Computed values

With DFT-r2SCAN, we obtain for LaMg3Si8 [P-4m2, no. 115] a crystallographic density D_x of 3.02 g/cm3, an energy above the convex hull of competing phases of 275 meV per atom, an energy of cohesion of 3.85 eV/atom and a total density of states (TDOS) at E_F of 0.28 per eV per atom.
Calculations on Tb2PtAl6Si4 [R-3m, no. 166] with DFT-r2SCAN yield a crystallographic density D_x of 5.16 g/cm3, an energy above the convex hull of competing phases of -16 meV per atom and a total density of states (TDOS) at E_F of 0.21 per eV per atom.
With DFT-r2SCAN, we obtain for GdScGe [I4/mmm, no. 139] a crystallographic density D_x of 6.45 g/cm3, an energy above the convex hull of competing phases of 21 meV per atom, an energy of cohesion of 4.82 eV/atom and a total density of states (TDOS) at E_F of 0.44 per eV per atom.
Calculations on Ga3BO6 [Pnma, no. 62] with DFT-r2SCAN yield a crystallographic density D_x of 5.72 g/cm3, an energy above the convex hull of competing phases of 24 meV per atom and an energy of cohesion of 5.37 eV/atom.
With DFT-r2SCAN, we obtain for ordered Ga0.25Al1.75O3 [R-3, no. 148] a crystallographic density D_x of 4.33 g/cm3, an energy above the convex hull of competing phases of 8 meV per atom and an energy of cohesion of 6.25 eV/atom.
In the lab, PdSe2 (Pbca) shows a density of 6.77 g/cm³ (distorted pyrite-type orthorhombic). Calculations on orthorhombic palladium diselenide with r²SCAN+rVV10 yield a crystallographic density D_x of 6.69 g/cm3, an energy above the convex hull of competing phases of 9 meV per atom and an energy of cohesion of 3.60 eV/atom.
With r²SCAN+rVV10, we obtain for ordered InAs0.25P0.75 [I-42m, no. 121] a crystallographic density D_x of 4.98 g/cm3, an energy above the convex hull of competing phases of 2 meV per atom and an energy of cohesion of 3.39 eV/atom.
With DFT-r2SCAN, we obtain for Cs2OsO5 [Fmm2, no. 42] a crystallographic density D_x of 4.60 g/cm3, an energy above the convex hull of competing phases of 20 meV per atom and an energy of cohesion of 4.42 eV/atom.
Calculations on ordered ZnGe0.5Si0.5P2 [I-4, no. 82] with DFT-r2SCAN yield a crystallographic density D_x of 3.80 g/cm3, an energy above the convex hull of competing phases of 0 meV per atom and an energy of cohesion of 3.48 eV/atom.
With DFT-r2SCAN, we obtain for Pr2Ni [C2/m, no. 12] a crystallographic density D_x of 6.92 g/cm3, an energy above the convex hull of competing phases of 8 meV per atom and a total density of states (TDOS) at E_F of 0.86 per eV per atom.
With DFT-r2SCAN, we obtain for Cs2SiS3 [C2/m, no. 12] a crystallographic density D_x of 3.20 g/cm3, an energy above the convex hull of competing phases of -45 meV per atom and an energy of cohesion of 3.82 eV/atom.
With DFT-r2SCAN, we obtain for CaCoC [P4_2/mmc, no. 131] a crystallographic density D_x of 3.77 g/cm3, an energy above the convex hull of competing phases of 232 meV per atom, an energy of cohesion of 4.73 eV/atom and a total density of states (TDOS) at E_F of 0.03 per eV per atom.
Calculations on Ba6Bi3O2 [I4/mmm, no. 139] with r²SCAN+rVV10 yield a crystallographic density D_x of 6.16 g/cm3, an energy above the convex hull of competing phases of 63 meV per atom, an energy of cohesion of 4.18 eV/atom and a total density of states (TDOS) at E_F of 0.54 per eV per atom.
Calculations on Hf2GeN [P6_3/mmc, no. 194] with DFT-r2SCAN yield a crystallographic density D_x of 12.15 g/cm3, an energy above the convex hull of competing phases of 119 meV per atom, an energy of cohesion of 6.59 eV/atom and a total density of states (TDOS) at E_F of 0.32 per eV per atom.
With DFT-r2SCAN, we obtain for CuZn2AlSe4 [I-42m, no. 121] a crystallographic density D_x of 5.03 g/cm3, an energy above the convex hull of competing phases of 0 meV per atom and an energy of cohesion of 3.37 eV/atom.
With DFT-r2SCAN, we obtain for Sc3GeAs2 [Immm, no. 71] a crystallographic density D_x of 4.79 g/cm3, an energy above the convex hull of competing phases of 96 meV per atom, an energy of cohesion of 4.87 eV/atom and a total density of states (TDOS) at E_F of 0.32 per eV per atom.
Calculations on scheelite-type sodium pertechnetate with DFT-r2SCAN yield a crystallographic density D_x of 3.76 g/cm3, an energy above the convex hull of competing phases of -142 meV per atom and an energy of cohesion of 4.88 eV/atom.
Calculations on Hf3Sn [I4/mmm, no. 139] with DFT-r2SCAN yield a crystallographic density D_x of 12.48 g/cm3, an energy above the convex hull of competing phases of 14 meV per atom, an energy of cohesion of 5.86 eV/atom and a total density of states (TDOS) at E_F of 0.56 per eV per atom.
With DFT-r2SCAN, we obtain for Ag2SnTe2S [Cc, no. 9] a crystallographic density D_x of 5.74 g/cm3, an energy above the convex hull of competing phases of 46 meV per atom and an energy of cohesion of 2.92 eV/atom.
Measurements on Ru2Si3 (P-4c2) find a density of 6.96 g/cm³ (tetragonal, 300 K). Calculations on tetragonal ruthenium sesquisilicide [P-4c2, no. 116] with DFT-r2SCAN yield a crystallographic density D_x of 6.92 g/cm3, an energy above the convex hull of competing phases of 27 meV per atom and an energy of cohesion of 5.92 eV/atom.
Calculations on Bi3AsSe3 [P2_1/m, no. 11] with DFT-r2SCAN yield a crystallographic density D_x of 7.20 g/cm3, an energy above the convex hull of competing phases of 50 meV per atom and an energy of cohesion of 2.74 eV/atom.
With DFT-r2SCAN, we obtain for YBC [C2/m, no. 12] a crystallographic density D_x of 4.36 g/cm3, an energy above the convex hull of competing phases of 25 meV per atom and a total density of states (TDOS) at E_F of 0.21 per eV per atom.
With DFT-r2SCAN, we obtain for Hf4N3 [I4/mmm, no. 139] a crystallographic density D_x of 13.55 g/cm3, an energy above the convex hull of competing phases of 76 meV per atom, an energy of cohesion of 7.31 eV/atom and a total density of states (TDOS) at E_F of 0.42 per eV per atom.
With DFT-r2SCAN, we obtain for AgZn2InTe4 [I-4, no. 82] a crystallographic density D_x of 5.76 g/cm3, an energy above the convex hull of competing phases of 8 meV per atom and an energy of cohesion of 2.62 eV/atom.